First-principles data

- Ga2Al3As5 (I-4m2), +1.6% biaxial strain in the (001) plane: CHGNet 0.3.0 (machine-learned potential) volume per atom 23.6 Å³ per atom